First-principles data

* tetragonal Ti3NbW2Al2 (I4mm, tetragonal): optB88-vdW (remark: doubtful: it includes the strain energy of another functional's geometry) E_mix (ref. Ti2WAl and Nb2WAl, both P4/mmm) -16.25 meV/atom